First-principles data

crystal	space group	system	functional	remark	result
amorphous In-Ga-Zn-O (In:Ga:Zn = 5:1:3)	-	Ga atom (bonded to 4 O; 2.75 Å from the defect) at an O vacancy holding two H (charge 0; as two H on metals; the missing O was bonded to 3 In and 1 Ga; nearest metals Ga at 1.9 Å, In at 2.3 Å, In at 2.3 Å, In at 2.4 Å and In at 3.5 Å)	r2SCAN meta-GGA	not checked against measurements; a learned potential made the glass; with the core hole its sign may differ	Ga 1s binding energy shift in the initial-state approximation, relative to the Ga mean in the pristine film -0.29 eV; change in the atom's initial-state Ga 1s binding energy on introducing the defect 0.14 eV
CoSi	P2$_{1}$3	substitutional Pd on the Co site	RPBE + defect scattering theory	not checked against measurements; only the initial slope, as a whole at.% may add far less; may not be converged with the cell's size	dilute-limit defect resistivity per at.% 54.6 μΩ cm per at.%
Ti(NH$_{2}$)(HI)I on the N/Ti-terminated (100) surface of TiN	-	-	rev-vdW-DF2	some starts fell apart, so it may be short-lived	intra-adsorbate Ti–N bond length 2.02 angstrom; intra-adsorbate N–H bond length 1.02 angstrom
beta-Si$_{3}$N$_{4}$	-	Pt interstitial, charge -1, spin 1/2, about C3h symmetry, nucleus: N with 3 Si at 1.73 to 1.74 Å, 5.42 Å from the atom with the most spin, mean of 6 alike	PBEsol on HSE06 geometries	this charge is never the stable one	isotropic hyperfine parameter A$_{iso}$ of ¹⁴N 1.24 MHz; b(¹⁴N) in A∥ = a + 2b 0.13 MHz; C$_{Q}$(¹⁴N) -2.25 MHz; spin-up minus spin-down electron count in the atom's Voronoi cell 0.003 electrons